the reaction HCOOH* → COOH* + H* on Ir(111) precovered with 2.5 Me-amd per nm², 1.61 nm² cell, Me-amd: N,N'-dimethylacetamidinate / rev-vdW-DF2 (remark: not checked against measurements) / reaction energy with each species adsorbed separately -0.51 eV